According to r2SCAN meta-GGA, Ba1 Rh1 Zn1 (space group P6̄m2, No. 187) has a reflectance (450 nm) of 48 %, a reflectance (550 nm) of 51 %, a reflectance (633 nm) of 50 % and a reflectance (650 nm) of 52 %.

According to r2SCAN meta-GGA, Rh1 V3 (space group Cmcm, No. 63) has a reflectance (450 nm) of 59 %, a reflectance (550 nm) of 62 %, a reflectance (633 nm) of 67 % and a reflectance (650 nm) of 67 %.